TiLa2Ca (space group P-3m1, #164) by DFT-PBE -> density 4.671 g/cm³, mean distance to the nearest neighbour 3.320 Å, lattice constant a 3.559 Å, lattice constant c 11.86 Å, mean distance from the Ti site to its 12 nearest neighbours 3.400 Å
SnO2 (space group P1, #1) by DFT-PBEsol -> density 3.100 g/cm³, mean distance to the nearest neighbour 1.948 Å, lattice constant a 5.747 Å, lattice constant b 8.262 Å, lattice constant c 8.281 Å, mean distance from the Sn site to its 4 nearest neighbours 1.953 Å; vs observed: SnO2 (cassiterite, P42/mnm): density 7 g/cm³ (synthetic)
rock salt ZrC (space group Fm-3m, #225) by DFT-PBEsol -> density 6.739 g/cm³, mean distance to the nearest neighbour 2.334 Å, lattice constant a 4.668 Å, mean distance from the Zr site to its 6 nearest neighbours 2.334 Å; vs observed: density 6.66 g/cm³ (face-centred cubic, ceramic), a = 4.683 Å (NaCl type, 296 K)
PbCsIBr2 (space group P4/mmm, #123) by DFT-r2SCAN -> density 4.624 g/cm³, mean distance to the nearest neighbour 3.262 Å, lattice constant a 5.948 Å, lattice constant c 6.362 Å, mean distance from the Br site to its 2 nearest neighbours 2.974 Å
AlGaO3 (space group R3c) by DFT-PBE -> density 5.112 g/cm³, mean distance to the nearest neighbour 1.902 Å, lattice constant a 4.939 Å, lattice constant c 13.35 Å, mean distance from the Al site to its 6 nearest neighbours 1.943 Å
MnTe (space group Fm-3m, #225), ferromagnetic (001) planes stacked antiferromagnetically by DFT-PBEsol -> density 6.832 g/cm³, mean distance to the nearest neighbour 2.800 Å; vs observed: MnTe (hexagonal, P63/mmc): density 6 g/cm³ (298 K)
PbCdCs2Br6 (space group Fm-3m, #225), +1% (001) biaxial strain by DFT-PBEsol -> density 4.783 g/cm³, mean distance to the nearest neighbour 3.017 Å, shortest distance from Br to its first shell of neighbours 2.713 Å, longest distance from Br to its first shell of neighbours 2.958 Å, strain normal to the (001) plane -0.522 %
AlHfN2F (space group P-6m2) by DFT-PBE -> density 7.179 g/cm³, mean distance to the nearest neighbour 1.941 Å, lattice constant a 3.324 Å, lattice constant c 6.102 Å, mean distance from the Al site to its 5 nearest neighbours 1.887 Å